Compound	Symmetry	System	Theory	Remark	top zone-centre optical mode [cm-1]	observed
rock-salt PbSe	Fm-3m	-1.2% biaxial strain in the (110) plane	LDA	without LO-TO splitting	72	unstrained PbSe (rock-salt, Fm-3m): zone-centre TO phonon 5.5 meV, or 44.4 cm⁻¹
Sc2Te3	P21/m	-	PBEsol	without LO-TO splitting	265	-
HfCuTlSe3	No. 63	-	PET-OMAD-S (machine-learned potential)	without LO-TO splitting	212	-
Al3PtRu2	No. 65	at a pressure of 1.5 GPa	r2SCAN	without LO-TO splitting	357	-
RhCdF6	No. 148	at the lattice parameters of HgRhF6	r2SCAN	without LO-TO splitting	603	-
CrB-type YSi	-	-	PBEsol	without LO-TO splitting	349	-
Rh2LaSi2P	No. 139	-	r2SCAN	without LO-TO splitting	446	-
ZnCoRe2	No. 99	-	r2SCAN	without LO-TO splitting	231	-
AuSr2P	No. 225	-	PBEsol	without LO-TO splitting	156	-
Ga2Fe2YC	No. 123	biaxially strained by +1.5% in the (001) plane	PBEsol	without LO-TO splitting	494	-
MgAu2SiSe2Te2	No. 5	-	PET-OMAD-S+D3(BJ) (machine-learned potential)	without LO-TO splitting	398	-
Ga2AgZr	No. 123	biaxially strained by +1.5% in the (001) plane	PET-OMAD-S (machine-learned potential)	without LO-TO splitting	215	-
Hf2NbInC	P4/mmm	-	r2SCAN	without LO-TO splitting	637	-
VSnS4	No. 10	-	rVV10	without LO-TO splitting	311	-
AlFe2La	No. 166	-	PET-OMat-S (machine-learned potential)	without LO-TO splitting	378	-
PbCdSe2	No. 123	-	PBEsol	without LO-TO splitting	128	-